compound	symmetry	system	functional	remark	result
(10-1)-oriented Al3GaN4 surface	Cm, no. 8	outermost layer GaAlN2, subsurface Al2N2, from the bulk band edges	r²SCAN	-	EA 2.1 eV
KC6O3NH2Cl2	P-1, no. 2	-	r2SCAN+rVV10	-	interlayer spacing in the crystal 14.54 Å; d_min (interlayer, atom to atom) 2.34 Å
InN3O9	Cc, no. 9	vacant oxygen site, site 4a at 0.52 0.47 0.71, in equilibrium with the phases into which the crystal would decompose	r2SCAN with HSE06 band edges	further charges may be stable	formation energy ΔEf with the Fermi level at the center of the bandgap 0.92 eV
half-Heusler BiNiDy	-	nitrogen-on-bismuth substitution	r2SCAN with HSE06 band edges	-	number of unpaired electrons in the 0 charge state 0.00; number of unpaired electrons in the -1 charge state 1; number of unpaired electrons in the -2 charge state 0.00
AlSr3As3	Cmce, no. 64	oxygen-on-arsenic substitution, site 8f at 0 0.21 0.4	r2SCAN+rVV10 with HSE06 band edges	-	transition level (−/+) above Ev 1.33 eV; transition level (−/+) below Ec 0.25 eV
AlSr2BaO4F	I4/mcm, no. 140	vacant barium site, in the growth that favours it most	r2SCAN with HSE06 band edges	-	defect formation energy at the valence band maximum (q = +2) 4.95 eV; defect formation energy at the valence band maximum (q = 0) 3.97 eV; defect formation energy at the valence band maximum (q = -1) 4.11 eV; defect formation energy at the valence band maximum (q = -2) 5.52 eV
A-La2O3	-	complex of a germanium-on-lanthanum substitution and a vacant oxygen site	HSE06	-	binding energy (positive = bound) for (Ge_La–Va_O)^{•••} from Ge_La^{•} + Va_O^{••} 0.40 eV; binding energy (positive = bound) for (Ge_La–Va_O)^{•} from Ge_La′ + Va_O^{••} 1.44 eV; binding energy (positive = bound) for (Ge_La–Va_O)′ from Ge_La′ + Va_O^{×} 1.11 eV; binding energy (positive = bound) for (Ge_La–Va_O)′′′ from Ge_La′′′ + Va_O^{×} 1.51 eV
Zn3Se2S	Cc, no. 9	fluorine-on-sulfur substitution	HSE06	-	transition level (−/+) above Ev 2.23 eV; transition level (−/+) below Ec 0.44 eV
C14H14Cl2N4Zn	P21	F on Cl's site, site 2a at 0.08 0.18 0.37, in equilibrium with the phases into which the crystal would decompose	r2SCAN+rVV10 with HSE06 band edges	-	formation energy ΔEf with the Fermi level at the center of the bandgap 0.28 eV
(100)-oriented NiSiO3 surface	C2/c, no. 15	outermost layer a half-occupied layer of Ni, subsurface 2 O, from the bulk band edges	r2SCAN+U	-	EA 2.1 eV
YSr2SbO6	P21/c, no. 14	vacant oxygen site, site 4e at 0.19 0.02 0.27	DD-RSH-CAM	further charges may be stable	double donor level (+/2+) above Ev 3.97 eV; double donor level (+/2+) below Ec 3.35 eV; donor level (0/+) above Ev 4.05 eV; donor level (0/+) below Ec 3.28 eV
Au2BaO4	I41/a, no. 88	vacant gold site	r2SCAN with HSE06 band edges	-	ZPL (h⁺ capture at q = -1) 1.60 eV; relaxation energy for hole capture in charge state -1 0.31 eV; average phonon energy ⟨ħω⟩ for hole trapping at a defect of charge -1 40 meV; lower-bound estimate of the Huang–Rhys parameter S for hole trapping in charge state -1 7.8; classical activation energy for non-radiative capture of a hole by the defect with charge -1 1.34 eV; luminescence peak if a centre of charge -1 captures a hole radiatively 1.29 eV
(110)-oriented GeTe2 surface	C2/c, no. 15	outermost layer Te, subsurface Te and 2 Ge	r2SCAN+rVV10	-	surface energy σ 0.2 J m-2
(111)-oriented antiperovskite SnSc3C surface	-	outermost layer Sc3Sn, subsurface C	r²SCAN	-	work function φ 3.9 eV
Ba3Si4P6	P21/m	(10-1) surface, ending in half a plane of Ba over Si, from the bulk band edges	r²SCAN	-	VBM depth below vacuum 2.7 eV
(111)-oriented Cu7Mn surface	Fm-3m, no. 225	outermost layer MnCu3, subsurface 4 Cu and, on the other side, outermost layer 4 Cu, subsurface MnCu3	r²SCAN	-	mean surface energy γ 1.49 J m-2; mean direction-averaged surface stress (tensile positive) 1.8 N/m